First-principles data

compound; space group; system; theory; calculated smallest direct gap [eV]; median energy of the optical transitions [eV]
AlBiSe; Pnma, #62; with the lattice vectors of AlBiTe; evGW0@PBEsol; 1.790; 4.363